Simulation summary

Within r²SCAN+rVV10, V(110) on TiO2(101) (anatase structure) is found to have an interlayer distance at the interface of 1.35 Å.

germanium replacing silicon at the interface between type-B NiSi2(111) and Si(111) (1.95×10¹⁴ per cm²) was studied in DFT-r2SCAN (remark: an idealized interface; this method failed its lab check), where its ΦBn equals 0.68 eV and its Schottky barrier height for holes equals 0.10 eV.

Fe_Ga substitutional defect at the interface between Au(001) and β-Ga2O3(100) (0.94×10¹⁴ per cm²) was studied in DFT-r2SCAN (remark: an idealized interface; this method failed its lab check on Si and Ge), where its segregation energy from bulk β-Ga2O3 equals -0.27 eV and its dopant-induced shift of the electron Schottky barrier equals 0.18 eV.

Within r²SCAN+rVV10, Im-3m Mo(100) on R-3m SrCeN2(10-14) is found to have a closest atomic contact across the interface of 1.96 Å and an interface dipole potential step ΔV of 2.05 eV.

Within HSE06 + spin-orbit coupling, the AlxGa1−xAs (x = 0.6875)/Al0.5Ga0.5As0.8125P0.1875 heterojunction, (001) orientation, at the in-plane lattice constant of GaAs is found to have a conduction band discontinuity ΔEc (positive if higher in Al0.5Ga0.5As0.8125P0.1875) of -0.002 eV, a valence band discontinuity ΔEv (positive if higher in Al0.6875Ga0.3125As) of -0.040 eV, a calculated bandgap of Al0.6875Ga0.3125As of 1.954 eV and a calculated bandgap of Al0.5Ga0.5As0.8125P0.1875 of 1.911 eV.

Experiment gives the interface of GaAs with Ge a conduction band offset of 0.15 eV (in size, p-Ge on n- or p-GaAs, current-voltage). Experiment gives the interface of Ge with GaAs a valence band offset of 0.56 eV (in size, (110) face). F-43m GaAs(110) on Fd-3m Ge(110), fit 2 was studied in DFT-HSE06 (remark: this method missed its lab check), where its valence band discontinuity ΔEv (positive if higher in GaAs) equals -0.61 eV and its conduction band discontinuity ΔEc (positive if higher in GaAs) equals 0.02 eV.

P63/mmc C(0001) on C2/m TaSb2(20-1) was studied in r²SCAN+rVV10, where its ideal work of separation (W_sep) equals 0.31 J m⁻², its closest atomic contact across the interface equals 3.46 Å and its work function of C minus that of TaSb2 equals -0.71 eV.

the 4H-SiC/a-Zr0.9Al0.1O1.95 interface was studied in DFT-r2SCAN (remark: a learned potential made the glass), where its insulator mass density ρ equals 5.057 g/cm^3 and its relative permittivity of the insulating film at optical frequencies equals 4.309.

a film of tetragonal HfGeO4(001) on tetragonal Ba2ZrS4(001) was studied in r²SCAN+rVV10, where its ideal work of separation (W_sep) equals 0.91 J m⁻², its closest atomic contact across the interface equals 2.71 Å and its interface dipole potential step ΔV equals 1.53 eV.

amorphous Si0.8Sr0.2O1.31N0.33 on GaN was studied in r²SCAN with hybrid band edges (remark: a learned potential made the glass; this method failed a lab check: barrier for electrons), where its CBO (Si0.8Sr0.2O1.31N0.33 relative to GaN) equals 2.956 eV.

Within r²SCAN with HSE06 band edges, Co3Ta/a-SiO2 (remark: a learned potential made the glass; doubtful) is found to have a p-type SBH of 5.137 eV.

Within r²SCAN with HSE06 band edges, the AlN(10-10)/Be4B interface (remark: this method failed its lab check) is found to have an n-type SBH of 2.83 eV and a p-type SBH of 2.77 eV.